Calculated properties

DFT (PBE) run on GaAl7N8 (No. 6) finished: lattice constant a = 5.436 Å, lattice constant b = 3.139 Å, lattice constant c = 10.10 Å, density = 3.571 g/cm³, mean distance to the nearest neighbour = 1.905 Å, β of the conventional cell = 90.01 °
DFT (PBEsol) run on Zn4GeSiO8 (I-4), +1.5% uniaxial strain along [001] finished: lattice constant a = 7.033 Å, lattice constant c = 6.629 Å, density = 4.965 g/cm³, mean distance to the nearest neighbour = 1.777 Å, shortest distance from O to its first shell of neighbours = 1.651 Å, longest distance from O to its first shell of neighbours = 1.957 Å
DFT (PBEsol) run on Pb3Si5C4 (No. 156) finished: lattice constant a = 3.357 Å, lattice constant c = 20.83 Å, density = 6.617 g/cm³, mean distance to the nearest neighbour = 2.066 Å, shortest distance from C to its first shell of neighbours = 1.630 Å, longest distance from C to its first shell of neighbours = 1.847 Å
DFT (PBEsol) run on Hf2V2GeSi (No. 99) finished: lattice constant a = 3.640 Å, lattice constant c = 7.156 Å, density = 9.800 g/cm³, mean distance to the nearest neighbour = 2.588 Å